{"compound": "gaseous ScCl2(OtBu)", "system": "name: (tert-butoxo)dichloroscandium", "method": "ωB97M-V//ωB97X-D3(BJ)", "proportion of O 2p character in the vertically ionised molecular orbital [%]": 53, "proportion of C 2p character in the vertically ionised molecular orbital [%]": 25, "proportion of Cl 3p character in the vertically ionised molecular orbital [%]": 12, "proportion of H 1s character in the vertically ionised molecular orbital [%]": 4, "√⟨r²⟩ of the orbital emptied upon vertical ionization [angstrom]": 2.0}